First-principles data

| Formula | Symmetry | System | Functional | r2SCAN molecular adsorption energy of H2 [eV] |
|---|---|---|---|---|
| (001) LaMo2Si2C surface | P4/mmm | - | r2SCAN meta-GGA | -0.22 |
| (100) OsTaO6 surface | Fm-3m | - | r2SCAN meta-GGA | -0.14 |
| (111) RhNbO4 surface | Pbcn | - | r2SCAN meta-GGA | -0.90 |
| (010) Mg3HfTa6O20 surface | P2/c | - | r2SCAN meta-GGA | -0.24 |
| (11-20) UMo6S8 surface | R-3 | - | r2SCAN meta-GGA | -0.35 |
| (20-1) Y2Bi2O surface | C2/m | - | r2SCAN meta-GGA | -0.09 |
| (111) Sc2GeSe4 surface | Fd-3m | - | r2SCAN meta-GGA | -0.24 |
| (010) wolframite-type InVO4 surface | - | - | r2SCAN meta-GGA | -0.07 |
| NiCu11Ge3Sb | P21/m | (001) surface | r2SCAN meta-GGA | -0.29 |
| (011) Ni2SnSb surface | Pmma | - | r2SCAN meta-GGA | -0.14 |
| (102) PbYO surface | P4/nmm | - | r2SCAN meta-GGA | -0.12 |
| YPdSb | P63mc | (10-12) surface | r2SCAN meta-GGA | -0.20 |
| (0001) Ba9W7O27 surface | R-3m | - | r2SCAN meta-GGA | -0.07 |
| (010) CsMo2O6 surface | Cmmm | - | r2SCAN meta-GGA | -0.08 |
| (010) NaYSiO4 surface | Pnma | - | r2SCAN meta-GGA | -0.22 |
| (100) K2MgSnO4 surface | I-4 | - | r2SCAN meta-GGA | -0.12 |
| ZnNi2O3(O2) | C2/m | (20-1) surface | r2SCAN meta-GGA | -0.06 |
| zinc-blende AlP | F-43m | (110) surface | r2SCAN meta-GGA | -0.08 |
| HoCu4Ag | F-43m | (111) surface | r2SCAN meta-GGA | -0.15 |
| LiAlTa2Nb2O12 | C2/m | (201) surface | r2SCAN meta-GGA | -0.13 |
| (001) Ba2MoO4 surface | I4/mmm | - | r2SCAN meta-GGA | -0.10 |
| (001) La6PtI10 surface | P-1 | - | r2SCAN meta-GGA | -0.09 |
| (1-10) RhV4S8 surface | P-1 | - | r2SCAN meta-GGA | -0.48 |
| (01-12) BaW6O12 surface | R-3 | - | r2SCAN meta-GGA | -0.26 |
| (01-12) ordered W1.5Mo1.5Te4 surface | R-3 | - | r2SCAN meta-GGA | -0.53 |
| La3AlO | Pm-3m | (100) surface | r2SCAN meta-GGA | -0.21 |
| (130) Ti3SiC surface | Cmcm | - | r2SCAN meta-GGA | -0.51 |
| (311) Hf2TiO6 surface | C2/c | - | r2SCAN meta-GGA | -0.21 |
| (010) TiNiH3 surface | Cmcm | - | r2SCAN meta-GGA | -0.24 |
| (110) half-Heusler TiCoSb surface | F-43m | - | r2SCAN meta-GGA | -0.51 |
| Mg2Zn5O7 | Cc | (010) surface | r2SCAN meta-GGA | -0.21 |
| (110) B20 CoGe surface | - | - | r2SCAN meta-GGA | -0.13 |